DFT results

The reaction P=O + H2O → P(OH)-OH of one molecule with one P=O bond in borophosphosilicate glass with three B and two P to 14 Si (modelled as Si28B6P4O75) (at one 1.45 Å bond picked as typical, with the attacked P bonded to O at 1.45, O at 1.57, O at 1.57 and O at 1.58 Å, and the double bond's O to P at 1.45 Å, the 1st of 2 such) was studied in transition-state theory on r²SCAN+rVV10 (remark: not checked against measurements; the glass is a bond-switching model; other bonds change too; includes the molecule's move from another atom, where it may react more easily; no tunnelling or back reaction), where its log10 of the prefactor in s⁻¹ (including the zero-point term, 25 °C) equals 15.2, its log10 of the rate constant in s⁻¹ (once the molecule is beside the bond, 400 °C) equals 2.9, its log10 of the prefactor in s⁻¹ (including the zero-point term, 400 °C) equals 14.1, its log10 of the rate constant in s⁻¹ (once the molecule is beside the bond, 900 °C) equals 7.4 and its log10 of the prefactor in s⁻¹ (including the zero-point term, 900 °C) equals 13.8.
A freestanding 1.12-nm-thick (110)-oriented thin film of W (tungsten) in Im-3m, no. 229 (5-atomic-layer-thick film) was studied in RPBE on rescaled r²SCAN geometries (remark: not checked against measurements), where its excess energy over the bulk crystal (0 K) equals 0.564 eV/atom and its excess energy per nominal surface area (0 K) equals 3.12 J/m².
Within r²SCAN+rVV10//rev-vdW-DF2, the reaction Ir(EtCp)* + O* → Ir* + cyclo[C(CH2CH3)(O)CHCHCHCH]* on Ir(211) (remark: the same calculation in rev-vdW-DF2 missed its lab check; the saddle is only one stage's, and another may be higher; DFT didn't follow the whole path) is found to have an activation barrier from the separately adsorbed reactants of 2.98 eV.
An oxygen–beryllium divacancy in wurtzite beryllium oxide in P6_3mc, no. 186 (lowest-energy structure taken separately for each charge) was studied in r2SCAN meta-GGA (remark: not checked against measurements), where its transition level above valence band (0/-1) equals 4.59 eV, its pressure coefficient of the transition level's height above the valence band (0/-1) equals -14 meV/GPa and its pressure coefficient of the transition level's depth below the conduction band (0/-1) equals 64 meV/GPa.
Within RPBE//r²SCAN+rVV10, the etch step (*O)3SiF + HF(g) + HF(g) → (*O)2SiF2 + *OH + HF(g) (HF breaking the Si-O back bond, with a second HF as the proton's relay) on (101) face of low cristobalite (SiO2) bearing 4.9 F atoms per nm² (supercell cross-section 1.63 nm²) (remark: not checked against measurements; a better way to the gas may need less) is found to have a desorption energy of the gaseous product of 0.14 eV.
A gallium-site vacancy in ZB gallium arsenide (μ_tot(q = -2) = 1 μB, μ_tot(q = -3) = 0 μB) was studied in r2SCAN meta-GGA, where its mass-weighted displacement ΔQ between the charge states (-2/-3) equals 2.37 amu^½ Å and its largest displacement of an atom between the charge states (-2/-3) equals 0.14 Å.
Within HSE06 hybrid DFT, C on Al's site next to interstitial O in alpha-Al2O3 in R-3c (charge 0, spin 1/2, about C1 symmetry, nucleus: Al with 6 O at 1.80 to 2.02 Å, 1.86 Å from the atom with the most spin) (remark: this charge is never the stable one) is found to have a net spin on the atom (in its Voronoi cell) of -0.004 electrons, a net s spin on the atom (in its PAW sphere) of -0.001 electrons, a net p spin on the atom (in its PAW sphere) of -0.003 electrons and a net d spin on the atom (in its PAW sphere) of -0.001 electrons.
Within r²SCAN-D4//ωB97X-D3(BJ), the gas-phase ion-pair process e⁻ + Ir(OAc)2 → Ir(OAc)⁺ + OAc⁻ + e⁻ (remark: not checked against measurements) is found to have a thermochemical threshold energy at 0 K of 9.69 eV.
The band of the symmetric C-H stretch of CH3 bonded to O (3 modes per cell) at the reacting site after the step O-H* + Hf(OMe)4 → O-Hf(OMe)3* + MeOH on hydroxylated (-111) surface of monoclinic HfO2 with 2.3 terminal OH/nm² and 2.3 bridging OH/nm² (supercell cross-section 1.3 nm²) was studied in r²SCAN+rVV10 (remark: such values missed their lab check in r2SCAN+rVV10; the product may have lower forms), where its harmonic wavenumber of the band's lowest mode equals 2971 cm-1, its harmonic wavenumber of the band's highest mode equals 2995 cm-1 and its harmonic wavenumber (as seen by a field normal to the surface) equals 2978 cm-1.
Within B2GP-PLYP-D3(BJ)//ωB97X-D3(BJ), the gas-phase dissociation HfCl4(NMe3) → HfCl4 + NMe3 (remark: not checked against measurements) is found to have a bond dissociation energy at 0 K of 1.19 eV.
Within rev-vdW-DF2//r²SCAN+rVV10, SiMe3(NHSiMe3) adsorbed on AlN(0001), with NH2 on three in four of the top Al atoms and NH3 on the rest (molecular adsorption, coverage 1.00 nm⁻²) (remark: not checked against measurements; the slab has an unscreened polarization field) is found to have an adsorption energy (negative if bound) of -0.54 eV.
Within rev-vdW-DF2 + harmonic transition-state theory, inward migration of O at the TaSi2(10-12) surface with Si termination (θ_O = 4.9 nm⁻² (5 atoms/cell), least-bound adatom, IS: lowest on-surface minimum, FS: lowest subsurface minimum at depth ≤ 2.15 Å, rest of the adlayer still adsorbed) (remark: not checked against measurements; the saddle leads to a state with a displaced host atom) is found to have a log10 of the rate constant in s⁻¹ (200 °C) of -4.0, a log10 of the rate constant in s⁻¹ (300 °C) of -1.0 and a log10 of the rate constant in s⁻¹ (400 °C) of 1.1.
Within HSE06 on r²SCAN geometries, a Zn atom (bonded to 4 O at 1.95 to 2.02 Å) in amorphous InGaZnO4 (defect-free, quenched sample 3) (remark: such values missed their lab check; a learned potential made the glass) is found to have a quadrupole coupling C_Q of ⁶⁷Zn of -15.6 MHz.
Within CCSD(T)//ωB97X-D3(BJ), gaseous Ta(NMe2) (name: (dimethylamido)tantalum) (remark: not checked against measurements) is found to have a vertical electron affinity of 0.18 eV, an adiabatic electron affinity of 0.26 eV and an anion vertical detachment energy of 0.32 eV.
Within r²SCAN+rVV10, the reaction Y* + 3 HCl(g) + TMEDA(g) → Y vacancy holding 3 H + YCl3(TMEDA)(g) (TMEDA = tetramethylethylenediamine) at a top Y atom (originally bonded to 5 O) on clean Y2O3(111) surface of the bixbyite phase (1.94 nm^2 surface supercell) (remark: not checked against measurements) is found to have an overall reaction energy per atom removed of -2.70 eV.
Within harmonic transition-state theory on optB88-vdW//rev-vdW-DF2, CH2CNH* ⟶ CH2CN* + H* at the Si-terminated (011) facet of IrSi (lattice constants b < a < c) (remark: the same calculation in rev-vdW-DF2 missed its lab check on barriers) is found to have a log10 of the forward rate constant in s⁻¹ (200 °C) of -2.0, a log10 of the forward rate constant in s⁻¹ (300 °C) of 0.6, a log10 of the forward rate constant in s⁻¹ (400 °C) of 2.5, a log10 of the backward rate constant in s⁻¹ (300 °C, per site at unit coverages) of 1.4 and a log10 of the reaction probability per collision from the gas (300 °C) of 0.0.
NH2 adsorbed on 4H-SiC(0001) with monolayer OH termination of the top Si atoms (molecular adsorption, coverage 1.02 nm⁻²) was studied in r²SCAN+rVV10 (remark: an idealized termination), where its net Bader charge on the adsorbate equals 0.03 e, its vacuum level shift on adsorption equals -0.35 eV and its magnitude of the adsorbate's Hirshfeld spin moment equals 0.93 μB.
Within r²SCAN+rVV10//rev-vdW-DF2, HCOOH on F-precovered Mo(110) (10.7 F/nm²) (cell cross-section 1.12 nm^2) (remark: the same calculation in rev-vdW-DF2 missed its lab check on clean surfaces; the layer rearranges into a higher form than its reference, and a lower one may exist; the layer has a lower arrangement that the search missed) is found to have an adsorption energy (negative if bound) of -1.69 eV and a change in adsorption energy from the clean surface (positive if weaker) of 0.25 eV.
An O atom (bonded to 2 Si at 1.61 to 1.67 Å with an angle of 134°; 3.0 Å from the defect's centre; 1.4 Å into the amorphous SiO2 from the interface) at a Si dangling bond (backed by two Si and one Ge, a centre of the Pb family) with B in place of the Si (charge -1; spin moment 1 μB; 1.1 Å into the Si0.5Ge0.5 from the interface) in a stack of SiO2 on strained Si0.5Ge0.5(001) lattice-matched in plane to Si was studied in r²SCAN ΔSCF on HSE06 geometries (remark: atoms' shifts narrowly missed their lab check; one small model of the interface; the alloy is an ordered stand-in; the mean of any spin-split line), where its core-level O 1s binding-energy shift (relative to the same atom without the defect) equals -0.56 eV.
A C atom (bonded to N, and to 3 Cu of the surface) of intact adsorbed CN on clean (111) surface of copper (areal coverage of 1.14 per square nanometer) was studied in r²SCAN on r²SCAN+rVV10 geometries, where its Bader charge of C (ground state) equals 0.52 e, its Bader charge of C (with the core hole, counting its charge) equals -0.41 e and its adsorbate's gain of Bader electrons with the core hole (which overstates the charge transfer) equals 0.79.
A Zn atom (neighbours O at 1.95, 1.95, 2.17, 2.17 and 2.21 Å; nearest metal Ga at 2.94 Å) in amorphous mixed oxide of indium, gallium and zinc in the atomic proportions 1:3:2 (defect-free quenched configuration #2) was studied in r²SCAN ΔSCF (remark: not checked against measurements; a learned potential made the glass), where its core-level Zn 2p binding-energy shift (relative to its element's mean in the defect-free film) equals 0.12 eV.
wurtzite AlN co-doped with Ca (25% of cation sites) and Ti (25% of cation sites) (unstressed single-domain crystal, disorder represented by a single Al24Ca12Ti12N48 quasirandom cell) was studied in r²SCAN+rVV10, where its clamped-ion piezoelectric constant e33 equals -0.62 C/m², its internal-strain part of the piezoelectric constant e33 equals 2.43 C/m² and its clamped-ion elastic constant C33 equals 335 GPa.
Pd-Si divacancy in Pd2Si in P-62m was studied in r2SCAN meta-GGA (remark: not checked against measurements; may depend on the cell's size; the crystal distorts easily, so it may depend on the cell), where its binding energy (positive if they attract) (Si vacancy and Pd vacancy) equals 0.15 eV.
Within r2SCAN meta-GGA, fluorine in an interstitial position neighboring germanium-site phosphorus in zinc-blende Si0.5Ge0.5 (atomically ordered alloy, global-minimum geometry for each charge state q) (remark: not checked against measurements) is found to have an isotropic principal value of the elastic dipole (positive if it expands the crystal) (charge 0) of 1.5 eV.
the reaction CH2NH* → CH2* + NH* on Ru(10-15) was studied in optB88-vdW//rev-vdW-DF2 (remark: not checked against measurements), where its reaction energy (each species adsorbed separately) equals -0.25 eV.
Within r²SCAN ΔSCF on r²SCAN+rVV10 geometries, a surface Ti atom (bonded to 5 N, and to N of the adsorbate; level with the adsorbate-free surface's top heavy atom; one of 3 alike) beside intact adsorbed HfCp(NMe2)3 on clean (100)-oriented TiN surface (areal coverage of 0.86 per square nanometer) (remark: its lab check passed, but had no case like this; its calibration, in a metal, may not carry over) is found to have a core-level Ti 2p3/2 binding energy (from the Fermi level, calibrated to one measured line) of 454.91 eV.
the polar Pca2₁ phase of Hf0.5Zr0.5O2 with 6.25 cat.% Ta and N on 3.12% of anion sites (fully relaxed, one Hf15Zr15Ta2O62N2 special quasirandom structure (SQS), single-domain, x_1 along the long axis and x_3 along P, with P referenced to fluorite) was studied in DFT (PBEsol) (remark: not checked against measurements), where its elastic constant C44 equals 86 GPa, its elastic constant C55 equals 88 GPa and its elastic constant C66 equals 127 GPa.
Within HSE06 hybrid DFT, hafnium-site indium in ordered Hf0.5Zr0.5O2 in P2_1, no. 4 (chemically ordered alloy) is found to have a distance from the In atom to its nearest neighbour, O (charge +1) of 2.06 Å, a displacement of the In atom from the lattice site (charge +1) of 0.15 Å, a distance from the In atom to its nearest neighbour, O (charge -1) of 2.08 Å and a displacement of the In atom from the lattice site (charge -1) of 0.06 Å.
A Zn atom (neighbours O at 1.96, 1.99, 2.00, 2.08 and 2.19 Å; nearest metal Ga at 2.79 Å; 4.41 Å from the defect) at interstitial H (charge 0; as H on metal; nearest metals Zn at 1.7 Å, Zn at 1.8 Å, Zn at 2.1 Å, Ga at 3.3 Å and Ga at 3.5 Å) in amorphous Ga-Zn oxide (Ga:Zn = 2:1) was studied in r2SCAN meta-GGA (remark: a learned potential made the glass; the isotropic part lacks core polarization; this form is never the stable one in HSE06), where its isotropic ⁶⁷Zn hyperfine coupling equals -24.0 MHz, its principal ⁶⁷Zn hyperfine value (smallest in size) equals -17.9 MHz, its principal ⁶⁷Zn hyperfine value (middle in size) equals -19.7 MHz and its principal ⁶⁷Zn hyperfine value (largest in size) equals -34.4 MHz.
(111) cleavage of Ag (silver) in Fm-3m, no. 225 (cleaved between atomic layers spaced 2.37 Å apart) was studied in r2SCAN meta-GGA, where its rigid separation energy (at a rigid opening of 1.05 Å) equals 1.028 J/m², its rigid separation energy (at a rigid opening of 1.4 Å) equals 1.295 J/m², its rigid separation energy (at a rigid opening of 1.9 Å) equals 1.542 J/m², its rigid separation energy (at a rigid opening of 2.6 Å) equals 1.722 J/m², its rigid separation energy (at a rigid opening of 3.6 Å) equals 1.812 J/m² and its rigid separation energy (rigidly separated, far apart) equals 1.841 J/m².
a threefold-coordinated Si atom with one dangling bond and three C neighbours, near the interface between Al2O3 and 4H-SiC(0001) (Si-face (0001) 4H-SiC under study at interface 1 with Al2O3, defect depth 0.9 Å in the 4H-SiC) was studied in HSE06 hybrid DFT (remark: one site in one model; this method failed its lab check), where its transition level above valence band of amorphous Al2O3 (0/-1) equals 4.12 eV and its transition level below conduction band of amorphous Al2O3 (0/-1) equals 1.32 eV.
An O atom (neighbours In at 2.11 Å (which has 5 O), In at 2.26 Å (5 O), In at 2.26 Å (5 O), In at 2.62 Å (6 O); 2.75 Å from the defect) at an O vacancy (charge 0; the missing O was bonded to 3 In; nearest metals In at 1.5 Å, In at 2.0 Å, In at 2.3 Å, In at 3.4 Å and In at 3.6 Å) in am-In2O3 (spectrum broadened by 1 eV, photon energies calibrated using the experimental ZnO peak) was studied in LAK with a full core hole on r²SCAN geometries (remark: not checked against measurements; a learned potential made the glass; it may ionize in a larger cell), where its peak cross-section of the O K-edge absorption (1st of 4 peaks) equals 0.86 Mb, its peak cross-section of the O K-edge absorption (2nd of 4 peaks) equals 0.95 Mb, its peak cross-section of the O K-edge absorption (3rd of 4 peaks) equals 0.69 Mb and its peak cross-section of the O K-edge absorption (4th of 4 peaks) equals 0.34 Mb.